DFT results

crystal	space group	case	method	remark	result
Al<sub>8</sub>Cu	I4/mmm	point defect H<sub>i</sub>	r2SCAN meta-GGA	-	interstitial hydrogen binding energy -0.71 eV; ΔV on adding one H atom 3.3 Å^3; net cell magnetic moment change ΔM for one added H atom 0.00 μ_B
vanadium iron arsenide VFeAs₂	#11	Hᵢ	r2SCAN meta-GGA	-	interstitial hydrogen binding energy -0.60 eV; ΔV on adding one H atom -1.4 Å^3; net cell magnetic moment change ΔM for one added H atom 0.20 μ_B; drop in the cell's total magnetization with one H atom added -0.20 μ_B
Ruddlesden–Popper Zr<sub>2</sub>Ba<sub>3</sub>O<sub>7</sub>	-	point defect H<sub>i</sub>	r2SCAN meta-GGA	may include the filling of a band	interstitial hydrogen binding energy -2.11 eV
HgPdPr	P-62m	point defect H<sub>i</sub>	r2SCAN meta-GGA	4f moments left out	interstitial hydrogen binding energy 0.32 eV; ΔV on adding one H atom 3.6 Å^3; net cell magnetic moment change ΔM for one added H atom 0.00 μ_B